DFT results

## K5AgO2S (P4/mmm), F on O's site, in the growth that favours it most
r²SCAN+rVV10 with HSE06 band edges results
formation energy with Fermi level in mid gap: 1.39 eV

## ordered Hf0.5Zr0.5O2 (Cmmm), Al_Hf, defect formation energy minimized over growth conditions
r²SCAN with HSE06 band edges results
formation energy with Fermi level in mid gap: 0.59 eV

## Ba4 O10 Pt1 Ti2 (Cmce), Al_Ti, defect formation energy minimized over growth conditions
r²SCAN with HSE06 band edges results
formation energy with Fermi level in mid gap: -0.29 eV

## V2O5 (Pnma), Nb on V's site, site 4c at 0.37 0.25 0.02, in equilibrium with the phases into which the crystal would decompose
r²SCAN+rVV10 with HSE06 band edges results
formation energy with Fermi level in mid gap: 0.87 eV

## N1 O3 P1 Sr2 (Pnma), N_O, Wyckoff 8d, x = 0.23, y = 0.53, z = 0.33, optimal growth conditions for forming this defect
r²SCAN with HSE06 band edges results
formation energy with Fermi level in mid gap: 0.32 eV

## Au2 K2 S4 Sn1 (P-1), Mn_Sn, defect formation energy minimized over growth conditions
r²SCAN+rVV10 with HSE06 band edges results
formation energy with Fermi level in mid gap: 0.78 eV

## Ca1 Ga2 S4 (Fddd), Gd_Ca, Wyck. 8a, frac. coords. 0.12 0.12 0.12, most defect-favoring growth limit
r²SCAN with HSE06 band edges results
formation energy with Fermi level in mid gap: 0.15 eV

## AgZnPO4 (P21/c), Mn on Zn's site, in the growth that favours it most
r²SCAN with HSE06 band edges results
remark: further charges may be stable
formation energy with Fermi level in mid gap: 0.60 eV